DFT results

formula & space group & functional & remark & mixing enthalpy with respect to P4/mmm KLaNb$_{2}$O$_{6}$ and P4/mmm KScNb$_{2}$O$_{6}$ [meV per atom] \\
\hline
Nb$_{4}$ScLaK$_{2}$O$_{12}$ & I4/mmm, tetragonal & SevenNet-0 (machine-learned potential) & doubtful: the cell and its end members may not have kept one structure & -7.302 \\